Calculated properties

We ran PET-OMat-S (machine-learned potential) on NiPtIr2Si4 (Pm) and found that its G_Hill is 82.63 GPa and its modulus of elasticity (Hill average) is 216.3 GPa.

When Cr4CdCoO8 (F-43m) is calculated with PET-OMat-S (machine-learned potential) (remark: not the ground state), the G_Hill is 69.99 GPa, the modulus of elasticity (Hill average) is 183.2 GPa, the elastic stiffness coefficient c11 is 225.3 GPa, the elastic stiffness coefficient c12 is 126.8 GPa, the elastic stiffness coefficient c44 is 88.58 GPa and the νH is 0.309.

We ran MACE-MPA-0+D3(BJ) (machine-learned potential) on Al2GeO5 (Pnma) and found that its G_Hill is 78.10 GPa, its modulus of elasticity (Hill average) is 199.4 GPa, its νH is 0.276, its longitudinal sound velocity vl (polycrystalline) is 8.107 km/s, its polycrystalline shear wave velocity is 4.508 km/s and its θD from the mean sound velocity is 668.9 K.

We ran PET-OMAD-S (machine-learned potential) on GaIn3N3As (P3m1) (remark: doubtful: the cell is unstable against strain in DFT) and found that its G_Hill is 30.73 GPa, its modulus of elasticity (Hill average) is 83.70 GPa, its elastic stiffness coefficient c11 is 130.6 GPa, its elastic stiffness coefficient c12 is 82.35 GPa, its elastic stiffness coefficient c13 is 76.04 GPa and its elastic stiffness coefficient c33 is 187.2 GPa.

When ZnHg2Cd2Te5 (Imm2) is calculated with PET-OMat-S (machine-learned potential), the G_Hill is 15.07 GPa, the modulus of elasticity (Hill average) is 39.48 GPa, the νH is 0.310, the longitudinal sound velocity vl (polycrystalline) is 2.950 km/s, the polycrystalline shear wave velocity is 1.549 km/s and the θD from the mean sound velocity is 157.4 K.

We ran PET-MAD-S 1.6 (machine-learned potential) on SnHgLi2 (F-43m) and found that its G_Hill is 10.98 GPa, its modulus of elasticity (Hill average) is 30.27 GPa, its elastic stiffness coefficient c11 is 43.14 GPa, its elastic stiffness coefficient c12 is 40.94 GPa, its elastic stiffness coefficient c44 is 31.49 GPa and its νH is 0.379.

We ran PET-OMat-S (machine-learned potential) on TiBaLiH6 (F-43m) and found that its G_Hill is 16.29 GPa, its modulus of elasticity (Hill average) is 41.52 GPa, its elastic stiffness coefficient c11 is 45.65 GPa, its elastic stiffness coefficient c12 is 23.13 GPa, its elastic stiffness coefficient c44 is 20.87 GPa and its νH is 0.274.

When Nb3HfSi4 (Pm) is calculated with PET-OMAD-S (machine-learned potential), the G_Hill is 97.35 GPa, the modulus of elasticity (Hill average) is 244.2 GPa, the νH is 0.254, the longitudinal sound velocity vl (polycrystalline) is 6.224 km/s, the polycrystalline shear wave velocity is 3.574 km/s and the θD from the mean sound velocity is 473.9 K.

When CdCl2 (R-3m) is calculated with DFT-LDA, the G_Hill is 11.53 GPa, the modulus of elasticity (Hill average) is 29.91 GPa, the elastic stiffness coefficient c11 is 62.74 GPa, the elastic stiffness coefficient c12 is 24.47 GPa and the elastic stiffness coefficient c13 is 12.93 GPa.

When GaP (P63mc) (on the lattice of InP) is calculated with r²SCAN+D3(BJ), the G_Hill is 40.17 GPa, the modulus of elasticity (Hill average) is 79.73 GPa, the elastic stiffness coefficient c11 is 82.43 GPa, the elastic stiffness coefficient c12 is 0.74 GPa and the elastic stiffness coefficient c13 is -4.79 GPa. Experimentally, unstrained GaP (F-43m) has a shear modulus of 56.5 GPa and a Young's modulus of 140 GPa.

When Al4Sn (R-3m) is calculated with PET-OMat-S (machine-learned potential), the G_Hill is 7.76 GPa, the modulus of elasticity (Hill average) is 22.28 GPa, the elastic stiffness coefficient c11 is 86.85 GPa, the elastic stiffness coefficient c12 is 53.45 GPa, the elastic stiffness coefficient c13 is 41.41 GPa and the elastic stiffness coefficient c33 is 79.65 GPa.

When Al2YbGdO6 (P-3m1) is calculated with MACE-MPA-0 (machine-learned potential), the G_Hill is 55.27 GPa, the modulus of elasticity (Hill average) is 146.1 GPa, the elastic stiffness coefficient c11 is 175.6 GPa, the elastic stiffness coefficient c12 is 96.84 GPa, the elastic stiffness coefficient c13 is 112.1 GPa and the elastic stiffness coefficient c33 is 274.7 GPa.